With optB88-vdW, we obtain for Sc2SiSe in R-3m (remark: doubtful: it includes the strain energy of another functional's geometry) an E_f of -1.3 eV/atom. Calculations on AuCo2Sn2 in Pmma with TM (remark: doubtful: it includes the strain energy of another functional's geometry) yield an E_f of -0.2 eV/atom. Calculations on BaSrMg5Hg5 in Pmmm with r²SCAN yield an E_f of -0.3 eV/atom. Calculations on Mo2WCo3AlGe2 in Pm with r2SCAN+rVV10 (remark: doubtful: it includes the strain energy of another functional's geometry) yield an E_f of 0.0 eV/atom. With PET-OMat-S (machine-learned potential), we obtain for MnSnPAs in I212121 (remark: not the ground state; doubtful: it relaxed to a cell whose proportions differ from the given one's by over 8%) an E_f of 0.0 eV/atom. With OFR2, we obtain for ScHf2Ru9 in R-3m (remark: doubtful: it includes the strain energy of another functional's geometry) an E_f of -0.1 eV/atom. With TM, we obtain for Sc3S4 in I-43d (remark: doubtful: it includes the strain energy of another functional's geometry) an E_f of -1.9 eV/atom. With vdW-DF-C09, we obtain for Ti5V in Amm2 (remark: doubtful: it includes the strain energy of another functional's geometry) an E_f of 0.1 eV/atom. Calculations on Pb3ZnSe3Te in Pmm2 with WC (remark: doubtful: it includes the strain energy of another functional's geometry) yield an E_f of -0.3 eV/atom. With SevenNet-l3i5 (machine-learned potential), we obtain for Ga3B3As4Sb2 in P3m1 an E_f of 0.1 eV/atom. Calculations on In5P2Bi2Sb in C2 with r²SCAN yield an E_f of -0.2 eV/atom. With PET-OMat-S (machine-learned potential), we obtain for ZrSi4C5 in R3m an E_f of -0.1 eV/atom. With GGA-PBEsol, we obtain for IrPd2Ge4 in P-1 (remark: doubtful: it relaxed to a cell whose proportions differ from the given one's by over 8%) an E_f of -0.4 eV/atom. Calculations on CsSnTe2 in I4/mcm with optB86b-vdW (remark: doubtful: it includes the strain energy of another functional's geometry) yield an E_f of -0.6 eV/atom. Calculations on Zn3SiGe2C3S3 in P31m (P31m-ordered, unlike-pair fraction 33%) with r²SCAN yield an E_f of -0.1 eV/atom. Calculations on cubic NiP2 in Pa-3 with PET-OMat-S (machine-learned potential) yield an E_f of -0.4 eV/atom. Experimentally, NiP2 (C2/c) has a formation enthalpy of -0.578 eV/atom (298 K).